Simulation summary

FeNb2S6, sheet | HSEsol (remark: doubtful: this k-mesh is coarse for a metal) | work function: 5.83 eV
monoclinic InGa2Te3 (space group Cm), sheet, 2L | r2SCAN+rVV10 | mean electron mass: 0.27 electron masses
TbPd2Ge2 (space group I4/mmm), (100) surface, 8.4 Å film | PBEsol | density of states within about 0.2 eV of the Fermi level: 1.997 states/eV per atom | spin polarisation near the Fermi level: -71.11 % | largest spin moment on one atom: 5.811 μB
rhombohedral AgSCO3F3 (space group R-3), sheet, 1-layer slab | r2SCAN+D3(BJ) | mean electron mass: 0.82 electron masses
orthorhombic AgCu3 (001) surface (space group Imma), 22.1 Å slab | PBEsol (remark: doubtful) | density of states within about 0.2 eV of the Fermi level: 0.268 states/eV per atom
tetragonal Cd2GeSe4 (space group I-42m), neutral Ge-on-Cd antisite defect (GeCd), 35 atoms/cell | HSE06 | mean outward shift of the defect site's first shell of neighbours: 0.061 Å | largest shift of a host atom: 0.062 Å
monoclinic Ga4Al4P7As (space group Cm), Si dopant on a P site (SiP) (site 6 of 7), 1 out of 21 | WC (remark: doubtful: it includes the strain energy of another functional's geometry) | substitution energy: 2.37 eV
orthorhombic Nb2WTiO8 (010) surface (space group Cmmm), 3.4 Å slab | HSE06 | calculated band gap: 0.00 eV
orthorhombic EuH2 (010) surface (space group Pnma), 7.3 Å slab | mBEEF (remark: doubtful: it includes the strain energy of another functional's geometry) | surface energy: 0.56 J/m²
tetragonal Ru2Al3 (space group I4/mmm), Au dopant on an Al site (AuAl) (next to 6 Al and 8 Ru), 1 out of 15 | WC | density of states within about 0.4 eV of the Fermi level: 0.305 states/eV per atom
CsSrCl3 (space group P4/mbm), (100) surface, 3.9 Å film | MS1 | calculated band gap: 4.83 eV
MnCo2Ni2Pt3 (space group Cm) | MACE-MPA-0 (machine-learned potential) | transverse speed of sound in a polycrystal: 2.373 km/s | elastic Debye temperature: 334.7 K
Ni7GaAs2 (space group I4/mmm), (100) surface, 3.6 Å film | HSE06 (remark: doubtful: the cells may differ in a second way, such as a distortion that only some of them made, so their differences needn't come from the stated change) | work function: 4.64 eV
monoclinic La3Co2Ni4 (010) surface (space group C2/m), 7.9 Å slab | r2SCAN | mean distance to the nearest neighbour: 2.424 Å | distance between the film's outermost nuclei: 5.899 Å | shortest distance between two atoms: 2.190 Å
BeO (space group F-43m), (110) surface, 5.4 Å film | r2SCAN | surface energy: 1.63 J/m²
orthorhombic ordered BaSe0.25Te0.75 (space group Pmmm), neutral Ba vacancy (VBa) (site 1 of 3), 32 atoms/cell | r2SCAN | mean outward shift of the defect site's first shell of neighbours: 0.051 Å | largest shift of a host atom: 0.083 Å
MnFe6Al5, (010) film, ~12 Å thick ({110} of the parent cubic lattice) | PBEsol | work function: 4.75 eV
trigonal BaInTeO6 (space group P312), neutral Ba interstitial (Ba_i), 27 atoms/cell | HSE06 | density of states within about 0.4 eV of the Fermi level: 0.512 states/eV per atom
monoclinic Sc4In2AlN7 (space group C2/m), Pb dopant on a Sc site (PbSc) (site 2 of 2), 1 out of 8 | r2SCAN | lattice constant a: 14.02 Å | lattice constant b: 3.202 Å | lattice constant c: 7.837 Å | mean distance from the doped site to its 6 nearest neighbours: 2.393 Å | change in volume per atom: 3.068 %
trigonal CoNi3Cu2 (space group P-3m1) | r2SCAN (remark: without LO-TO splitting) | top optical phonon: 282 cm⁻¹
trigonal Al4P2AsSb (space group P3m1) | r2SCAN+rVV10 | mean electron mass: 0.37 electron masses
ZrS2I2, Cl dopant on an I site (ClI) in a sheet, 1 out of 12 | HSE12 | ionization potential: 6.98 eV
monoclinic Ta3Ru4Ga (space group C2/m) | r2SCAN | volume: 15.1 Å³ per atom
orthorhombic CdAs2 (space group Pna21), neutral Cd vacancy (VCd), 24 atoms/cell | PBEsol+D3(BJ) | calculated widest gap near the Fermi level: 0.768 eV | calculated gap between filled and empty levels: 0.000 eV [observed: undoped CdAs2 (I4122): band gap = 1.0 eV (approximate value, crystalline)]
tetragonal HfZrCN (space group I-4m2), B dopant on a C site (BC), 1 out of 8 | HSE06 | substitution energy: 0.81 eV
monoclinic Y3Ge2Si2 (001) surface (space group C2/m), 6.7 Å slab | r2SCAN+SOC | density of states within about 0.2 eV of the Fermi level: 0.559 states/eV per atom
tetragonal SrCoRuGe2 (space group I-4m2), neutral Ru interstitial (Ru_i), 25 atoms/cell | r2SCAN | density of states within about 0.4 eV of the Fermi level: 0.566 states/eV per atom
Fe5Pt4Pd (space group P2/m) | HSE06 | net moment: 1.81 μB per atom
MgPbS2 (space group R-3m), (11-20) surface, 9.7 Å film | r2SCAN | electron affinity: 3.40 eV
orthorhombic SrGe2, Ca dopant on a Sr site (CaSr) (9-fold site), 1 out of 8 | TM (remark: doubtful: it includes the strain energy of another functional's geometry) | substitution energy: 0.14 eV
rhombohedral Co2NiCu (11-20) surface (space group R3m), 7.4 Å slab | HSE06 | work function: 4.20 eV
rhombohedral Fe7Pt6 (10-11) surface (space group R-3m), 12.2 Å slab | PBEsol | work function: 4.96 eV